Calculated properties

r²SCAN gives PdPt3GeSi3 [Pm, monoclinic] a volume per atom of 15.4 A^3/atom.
rev-vdW-DF2 predicts that Pb2Si3C4Ge [P3m1] (+1.5% biaxial strain in the (0001) plane) has a strain along the (0001) plane normal of -0.135 %.
PBE gives wurtzite InSb ((11-20) in-plane biaxial strain of +3%) a theoretical band-gap energy of 0.00 eV. When unstrained InSb (sphalerite, F-43m) is measured, the band gap is 0.17 eV (300 K, direct).
PBE+D3(BJ) gives AuNaClI [Pmm2, orthorhombic] a theoretical minimum direct band gap of 1.282 eV.
MACE-MPA-0 (machine-learned potential) gives NbInC2 [P3m1, trigonal] (P3m1 configuration, 25% heteroatomic pairs) a ΔE vs. P63mc order of 19.11 meV atom⁻¹.
PW91 predicts that AgCo2 [I4/mcm, tetragonal] has a density of states N(E) averaged over approximately EF ± 0.2 eV of 0.881 states/eV per atom, a spin polarisation of the electronic states near the Fermi level of -63.99 % and a maximum local spin moment of 1.741 Bohr magnetons.
PBE predicts that ZnPdMg2 [P4/mmm, tetragonal] (under uniaxial strain of +1% in the [001] direction, other dimensions fixed) (remark: doubtful) has a Fermi-surface average of vF of 9.375 10⁵ m/s.
PBEsol predicts that Ge7Sn [P3m1] has a cell parameter a of 4.084 Å, a c lattice constant of 13.44 Å, a density of 5.367 g/cc and a ⟨dNN⟩ of 2.484 Å.
PBEsol predicts that Al3Cu3Co [R3m, rhombohedral] has a cell parameter a of 2.693 Å, a c lattice constant of 42.18 Å, a density of 6.213 g/cc, a ⟨dNN⟩ of 2.507 Å, a shortest center-to-vertex distance in the Cu coordination polyhedron of 2.539 Å and a maximum distance from Cu to its first-shell neighbors of 2.693 Å.
r²SCAN gives AlRhRuTa [P4mm, tetragonal] a volume per atom of 14.6 A^3/atom.
PBE gives AlGaInP3 [Imm2, orthorhombic] a volume per atom of 22.6 A^3/atom.
PBEsol gives Hg2SSe [R-3m] a density of states N(E) averaged over approximately EF ± 0.2 eV of 0.484 states/eV per atom and a Fermi-surface average of vF of 5.589 10⁵ m/s.
r²SCAN gives cubic TiH2 (under uniaxial strain of +2.4% in the [111] direction, other dimensions fixed) a lowest q = 0 optical phonon frequency ν_opt (minus sign if imaginary) of 1012 cm⁻¹.
RPBE gives Nb5TaC6 [P-6, hexagonal] ((0001) in-plane biaxial strain of +2%) a density of states N(E) averaged over approximately EF ± 0.4 eV of 0.537 states/eV per atom.
PBEsol predicts that AgMo [R-3m, rhombohedral] has a density of states N(E) averaged over approximately EF ± 0.2 eV of 0.741 states/eV per atom and a Fermi-surface average of vF of 6.028 10⁵ m/s.
LDA gives CdPbS2O6 [Pm, monoclinic] a theoretical minimum direct band gap of 3.379 eV.